{"formula": "CdPb₃SSe₃", "sg": "Immm, no. 71", "case": "ordering with Imm2 symmetry, 42% of pairs unlike", "xc": "hybrid DFT (HSE06)", "strong-absorption onset (α = 10 μm⁻¹) [eV]": 1.948, "reflectance (589 nm) [%]": 44.81, "index of refraction at 589 nm": 4.901, "imaginary refractive index (589 nm)": 0.837, "index of refraction at 193 nm": 0.900, "imaginary refractive index (193 nm)": 1.490}
{"formula": "chalcopyrite CdGeP₂", "case": "+0.8% biaxial strain parallel to (110)", "xc": "hybrid DFT (HSE06)", "strong-absorption onset (α = 10 μm⁻¹) [eV]": 2.594, "reflectance (589 nm) [%]": 31.23, "index of refraction at 589 nm": 3.527, "imaginary refractive index (589 nm)": 0.149, "index of refraction at 193 nm": 1.986, "imaginary refractive index (193 nm)": 2.509, "lab value": "unstrained CdGeP2 (chalcopyrite, I-42d): refractive index = 3.15 (at 10600 nm)"}
{"formula": "Cd₂Pb₂Se₃Te", "sg": "P3m1, no. 156", "xc": "PBE0", "strong-absorption onset (α = 10 μm⁻¹) [eV]": 2.800, "reflectance (589 nm) [%]": 22.95, "index of refraction at 589 nm": 2.838, "imaginary refractive index (589 nm)": 0.040, "index of refraction at 193 nm": 1.924, "imaginary refractive index (193 nm)": 2.239}
{"formula": "Ag2InGaGeO6", "sg": "C2", "xc": "DFT (PBEsol)", "strong-absorption onset (α = 10 μm⁻¹) [eV]": 3.504, "reflectance (589 nm) [%]": 15.59, "index of refraction at 589 nm": 2.305, "imaginary refractive index (589 nm)": 0.015, "index of refraction at 193 nm": 1.709, "imaginary refractive index (193 nm)": 1.025}
{"formula": "AtO₄Sc₃", "sg": "P4/mmm, no. 123", "xc": "hybrid DFT (HSE06)", "strong-absorption onset (α = 10 μm⁻¹) [eV]": 3.661, "reflectance (589 nm) [%]": 15.69, "index of refraction at 589 nm": 2.312, "imaginary refractive index (589 nm)": 0.000, "index of refraction at 193 nm": 2.531, "imaginary refractive index (193 nm)": 1.157}
{"formula": "spinel GeNi₂O₄", "case": "under 5 GPa pressure", "xc": "hybrid DFT (HSE06)", "strong-absorption onset (α = 10 μm⁻¹) [eV]": 5.317, "reflectance (589 nm) [%]": 10.00, "index of refraction at 589 nm": 1.925, "imaginary refractive index (589 nm)": 0.000, "index of refraction at 193 nm": 2.118, "imaginary refractive index (193 nm)": 0.482}
{"formula": "MnSe", "sg": "P-3m1", "case": "+2% biaxial strain in the (0001) plane", "xc": "r²SCAN+rVV10", "strong-absorption onset (α = 10 μm⁻¹) [eV]": 2.496, "reflectance (589 nm) [%]": 25.60, "index of refraction at 589 nm": 3.043, "imaginary refractive index (589 nm)": 0.122, "index of refraction at 193 nm": 2.301, "imaginary refractive index (193 nm)": 1.669, "lab value": "unstrained MnSe (Fm-3m): refractive index = 3.12 (at 589 nm)"}
{"formula": "BiO₄Sc", "sg": "Cmmm, no. 65", "case": "+1% biaxial strain parallel to (010)", "xc": "WC", "strong-absorption onset (α = 10 μm⁻¹) [eV]": 2.304, "reflectance (589 nm) [%]": 20.56, "index of refraction at 589 nm": 2.583, "imaginary refractive index (589 nm)": 0.410, "index of refraction at 193 nm": 2.168, "imaginary refractive index (193 nm)": 1.435}
{"formula": "M'-LuTaO4", "sg": "P2/c", "xc": "hybrid DFT (HSE06)", "remark": "doubtful: the result may have an error that comes from the set-up or the analysis", "strong-absorption onset (α = 10 μm⁻¹) [eV]": 6.204, "reflectance (589 nm) [%]": 12.38, "index of refraction at 589 nm": 2.086, "index of refraction at 193 nm": 3.010, "imaginary refractive index (193 nm)": 0.371}
{"formula": "CuNbO₃", "sg": "P2₁/c, no. 14", "case": "+2% biaxial strain parallel to (001)", "xc": "GW (G0W0 from r²SCAN)", "strong-absorption onset (α = 10 μm⁻¹) [eV]": 1.852, "reflectance (589 nm) [%]": 33.79, "index of refraction at 589 nm": 3.498, "imaginary refractive index (589 nm)": 0.950, "index of refraction at 193 nm": 2.212, "imaginary refractive index (193 nm)": 1.471}
{"formula": "titanite-type CaGe2O5", "sg": "C2/c", "case": "at 12 GPa", "xc": "DFT (r2SCAN)", "strong-absorption onset (α = 10 μm⁻¹) [eV]": 5.560, "reflectance (589 nm) [%]": 9.604, "index of refraction at 589 nm": 1.898, "imaginary refractive index (589 nm)": 0.000, "index of refraction at 193 nm": 2.221, "imaginary refractive index (193 nm)": 0.283}
{"formula": "FH₅SnTl₂", "sg": "I4mm, no. 107", "xc": "hybrid DFT (HSE06)", "strong-absorption onset (α = 10 μm⁻¹) [eV]": 3.851, "reflectance (589 nm) [%]": 15.51, "index of refraction at 589 nm": 2.299, "imaginary refractive index (589 nm)": 0.000, "index of refraction at 193 nm": 2.013, "imaginary refractive index (193 nm)": 2.004}
{"formula": "AsKSr", "sg": "P4/nmm, no. 129", "case": "lattice parameters set to KSrSb values", "xc": "TASK", "strong-absorption onset (α = 10 μm⁻¹) [eV]": 3.302, "reflectance (589 nm) [%]": 13.68, "index of refraction at 589 nm": 2.174, "imaginary refractive index (589 nm)": 0.000, "index of refraction at 193 nm": 1.104, "imaginary refractive index (193 nm)": 1.194}
{"formula": "Al₄CO₄", "sg": "Cmc2₁, no. 36", "case": "+2.25% shear deformation between [010] and [100]", "xc": "MGGAC", "strong-absorption onset (α = 10 μm⁻¹) [eV]": 6.030, "reflectance (589 nm) [%]": 7.485, "index of refraction at 589 nm": 1.753, "imaginary refractive index (589 nm)": 0.000, "index of refraction at 193 nm": 2.177, "imaginary refractive index (193 nm)": 0.233, "lab value": "unstrained Al4CO4 (orthorhombic): refractive index = 2.01 (at 589 nm, greatest principal value)"}
{"formula": "Ca₄F₄STe", "sg": "Cmmm, no. 65", "case": "uniaxial strain ∥ [010]: +2.4%", "xc": "B3PW91", "strong-absorption onset (α = 10 μm⁻¹) [eV]": 4.380, "reflectance (589 nm) [%]": 11.78, "index of refraction at 589 nm": 2.045, "imaginary refractive index (589 nm)": 0.000, "index of refraction at 193 nm": 2.864, "imaginary refractive index (193 nm)": 1.570}
{"formula": "octahydridosilsesquioxane (Si2O3H2)", "sg": "R-3", "xc": "TM", "strong-absorption onset (α = 10 μm⁻¹) [eV]": 7.151, "reflectance (589 nm) [%]": 5.184, "index of refraction at 589 nm": 1.590, "imaginary refractive index (589 nm)": 0.000, "index of refraction at 193 nm": 1.890, "imaginary refractive index (193 nm)": 0.001}
{"formula": "CuH₄I₂O₄Pb₂", "sg": "P4mm, no. 99", "xc": "DFT (r2SCAN)", "strong-absorption onset (α = 10 μm⁻¹) [eV]": 3.608, "reflectance (589 nm) [%]": 15.51, "index of refraction at 589 nm": 2.299, "imaginary refractive index (589 nm)": 0.025, "index of refraction at 193 nm": 1.883, "imaginary refractive index (193 nm)": 1.970}
{"formula": "CsInBiH", "sg": "P3m1", "xc": "DFT (r2SCAN)", "strong-absorption onset (α = 10 μm⁻¹) [eV]": 1.627, "reflectance (589 nm) [%]": 30.29, "index of refraction at 589 nm": 3.303, "imaginary refractive index (589 nm)": 0.661, "index of refraction at 193 nm": 0.804, "imaginary refractive index (193 nm)": 1.675}
{"formula": "SiC", "sg": "P3m1", "xc": "DFT (r2SCAN)", "strong-absorption onset (α = 10 μm⁻¹) [eV]": 5.092, "reflectance (589 nm) [%]": 20.35, "index of refraction at 589 nm": 2.644, "imaginary refractive index (589 nm)": 0.000, "index of refraction at 193 nm": 3.896, "imaginary refractive index (193 nm)": 1.176, "lab value": "SiC (6H, P63mc): refractive index = 2.8 (at 400 nm)"}
{"formula": "MgTe", "sg": "P4₂/mnm, no. 136", "case": "uniaxial strain ∥ [100]: -1%", "xc": "DFT (PBEsol)", "strong-absorption onset (α = 10 μm⁻¹) [eV]": 3.299, "reflectance (589 nm) [%]": 21.06, "index of refraction at 589 nm": 2.696, "imaginary refractive index (589 nm)": 0.000, "index of refraction at 193 nm": 1.415, "imaginary refractive index (193 nm)": 2.324}
{"formula": "CsK2TlCl4", "sg": "P2/m", "case": "+1% biaxial strain in the (010) plane", "xc": "PBEsol0", "strong-absorption onset (α = 10 μm⁻¹) [eV]": 5.956, "reflectance (589 nm) [%]": 6.136, "index of refraction at 589 nm": 1.659, "imaginary refractive index (589 nm)": 0.000, "index of refraction at 193 nm": 2.231, "imaginary refractive index (193 nm)": 0.389}
{"formula": "Al₂As₆GaIn₃", "sg": "Cm, no. 8", "case": "+1.2% biaxial strain parallel to (001)", "xc": "DFT (PBEsol)", "strong-absorption onset (α = 10 μm⁻¹) [eV]": 1.691, "reflectance (589 nm) [%]": 43.68, "index of refraction at 589 nm": 4.347, "imaginary refractive index (589 nm)": 1.511, "index of refraction at 193 nm": 0.974, "imaginary refractive index (193 nm)": 2.390}
{"formula": "H₄Si", "sg": "C2/c, no. 15", "xc": "SCAN", "strong-absorption onset (α = 10 μm⁻¹) [eV]": 7.361, "reflectance (589 nm) [%]": 4.939, "index of refraction at 589 nm": 1.571, "imaginary refractive index (589 nm)": 0.000, "index of refraction at 193 nm": 1.972, "imaginary refractive index (193 nm)": 0.000}
{"formula": "Ba₂In₂O₅", "sg": "C2/m, no. 12", "xc": "DFT (PBEsol)", "strong-absorption onset (α = 10 μm⁻¹) [eV]": 3.054, "reflectance (589 nm) [%]": 16.56, "index of refraction at 589 nm": 2.358, "imaginary refractive index (589 nm)": 0.164, "index of refraction at 193 nm": 2.024, "imaginary refractive index (193 nm)": 0.946}